DFT results

Within GFN1-xTB (tight binding), ordered Si$_{0.5}$Ge$_{0.5}$ (Imm2) ((001) in-plane biaxial strain of +2%, no out-of-plane cell relaxation) is found to have a lowest optical phonon at the zone centre (negative if imaginary) of 59.01 cm⁻¹.

Within rigid-ion Morse (force field), tetragonal ZrO$_{2}$ ((001) in-plane biaxial strain of -3.6%, no out-of-plane cell relaxation) (remark: doubtful) is found to have a lowest optical phonon at the zone centre (negative if imaginary) of 529.6 cm⁻¹.

NbMoAl$_{10}$ (P312) was studied in PET-OMat-S (machine-learned potential), where its lowest optical phonon at the zone centre (negative if imaginary) equals 152.0 cm⁻¹.

MoCSi (I4mm) (+1.6% biaxial strain in the (001) plane, other dimensions held) was studied in PBEsol, where its lowest optical phonon at the zone centre (negative if imaginary) equals 146.4 cm⁻¹.

MoNb3CN3 (Pmm2) was studied in PET-OMat-S (machine-learned potential), where its lowest optical phonon at the zone centre (negative if imaginary) equals -138.2 cm⁻¹.

ScCu6Al6 (Immm) was studied in PET-OMAD-S (machine-learned potential), where its lowest optical phonon at the zone centre (negative if imaginary) equals 87.10 cm⁻¹.

AgAl$_{5}$Te$_{8}$ (F$\bar{4}$3m) was studied in PET-MAD-S 1.6 (machine-learned potential), where its lowest optical phonon at the zone centre (negative if imaginary) equals 53.32 cm⁻¹.

Within PBEsol, ordered Mg$_{0.75}$Cd$_{0.25}$O (Pm$\bar{3}$m) (external pressure of 1.5 GPa) is found to have a lowest optical phonon at the zone centre (negative if imaginary) of 138.8 cm⁻¹, a mean electronic relative permittivity of 3.933, a long-wavelength refractive index (mean over directions) of 1.983 and a birefringence (extraordinary less ordinary index) of 0.000.

Fe2Co3Ni3 (P4mm) was studied in PET-OMat-S (machine-learned potential), where its lowest optical phonon at the zone centre (negative if imaginary) equals 148.5 cm⁻¹.

Within SevenNet-0 (machine-learned potential), Sc$_{2}$InN$_{3}$ (I4/mmm) (uniaxially strained by -0.75% along [001]) is found to have a lowest optical phonon at the zone centre (negative if imaginary) of 139.8 cm⁻¹.

InBN2 (Pmma) was studied in rVV10, where its lowest optical phonon at the zone centre (negative if imaginary) equals -162.9 cm⁻¹.

PdNi3SiGe3 (Pm) was studied in PET-OMat-S (machine-learned potential), where its lowest optical phonon at the zone centre (negative if imaginary) equals 98.33 cm⁻¹.